Computed values

optB88-vdW//rev-vdW-DF2 run on NbI5 adsorbed on Si-terminated NbSi2(10-12) precovered with 5.2 I per nm², 1.53 nm² cell (remark: the same calculation in rev-vdW-DF2 missed its lab check on clean surfaces; it may split as it lands) finished: adsorption energy E_ads (negative = bound) = -1.28 eV
r2SCAN run on InP (F-43m) with B on 3.12% of the In sites (6.1×10²⁰ cm⁻³), periodic array of neutral dopants, at the undoped r2SCAN+rVV10 lattice, no spin-orbit coupling (remark: not checked against measurements) finished: number of free carriers per dopant atom in the host bands = 0.00
r2SCAN+rVV10 run on initially bare Rh(100), after adsorbing 3.5 F per nm², 1.15 nm² cell (remark: from a provisional projection; its electronic state is in doubt) finished: mean F-Rh ICOHP for added F bonded to 2 Rh = -2.20 eV, avg. F-Rh bond order from ICOBI, added F on 2 Rh = 0.25
HSE06 on r2SCAN geometries run on amorphous indium gallium oxide with an atomic In:Ga ratio of 1:2, O atom (bonded to 3 Ga; 2.19 Å from the defect) at an O vacancy (charge +2; the missing O was bonded to 3 Ga; nearest metals Ga at 1.9 Å, Ga at 2.1 Å, Ga at 2.4 Å, Ga at 3.1 Å and In at 3.3 Å) (remark: such values missed their lab check; a learned potential made the glass) finished: nuclear quadrupole coupling constant C_Q of ¹⁷O = 6.25 MHz
PBEsol run on anatase TiO2:In (2 In replacing Ti, 1 O vacancy, 24-formula-unit cell), most stable arrangement identified, cell fully relaxed at 0 GPa (remark: the same calculation in r2SCAN+rVV10 missed its lab check; the rutile cell can't hold a distortion that may lower it; these methods wrongly put other TiO2 phases below rutile) finished: energy relative to rutile = -44.2 meV per formula unit
HISS run on AlN, complex formed by a N vacancy defect and B incorporated on the Al sublattice, spin-polarized, total moment 0 μB at charge state +1 and 1 μB at charge state 0 (remark: such values missed their lab check) finished: E(q = +1, R_eq of q = 0) − E(q = +1, R_eq of q = +1) = 1.10 eV, Huang–Rhys factor in charge state +1, starting from the geometry of charge state 0 = 13, effective vibrational quantum ħΩ at charge +1 along the generalized coordinate Q between charge states +1 and 0 = 81 meV, E(q = 0, R_eq of q = +1) − E(q = 0, R_eq of q = 0) = 0.86 eV, Huang–Rhys factor in charge state 0, starting from the geometry of charge state +1 = 11, effective vibrational quantum ħΩ at charge 0 along the generalized coordinate Q between charge states +1 and 0 = 75 meV
rev-vdW-DF2 run on CNH2* → CNH* + H* on the Al-terminated Ni2Al3(10-11) surface (remark: not checked against measurements) finished: reaction energy with each species adsorbed separately = 0.00 eV
PBEsol on HSE06 geometries run on m-HfO2, complex formed by Zr incorporated on the Hf sublattice and Y incorporated on the Hf sublattice, charge 0, spin 1/2, about C1 symmetry, nucleus: Zr with 7 O at 1.99 to 2.26 Å, part of the defect, 3.72 Å from the atom with the most spin (remark: the isotropic part is numerically unsure by about 3 MHz; the isotropic part lacks core polarization) finished: isotropic ⁹¹Zr HFCC = 0.95 MHz